First-principles data

At the ωB97M-V//r2SCAN+rVV10 level, the reaction Zr(CH3CN)* + CH3CN(g) → Zr(CH3CN)2* at a top Zr atom (originally bonded to 6 F; already out on the surface, 6.4 Å from its lattice site) on F-terminated m-ZrO2(-111) (18.0 F nm⁻²) (rebuilt surface, 1.33 nm² simulation cell) (remark: not checked against measurements; a state may be metastable; includes a rearrangement of the surface; the surface has many rebuilt forms, and lower ones may exist; the surface is metastable, as it has a lower form) shows a reaction energy for uptake of the ligand of -1.48 eV.

According to HSE06-D3(BJ)//r2SCAN+rVV10, the reaction Al(acac)* + F* + Sn(acac)2(g) → Al(acac)2* + SnF(acac)(g) at a top Al atom (originally bonded to 6 F) on sixfold-coordinated site on the α-AlF3 (01-12) surface (cell area 1.92 nm²) (remark: not checked against measurements; a state may be metastable) has a reaction energy for uptake of the ligand of -0.12 eV.